Computed values

formula	space group	case	theory	remark	result
B1 In1 P1 Sb1	R3m, no. 160	-	PBE+D3(BJ)	-	mean atomic volume 21.9 Å³ per atom
Pt1 Se4 W1	-	2D form	HSE03	doubtful: this k-mesh is coarse for a metal	electron work function 5.03 eV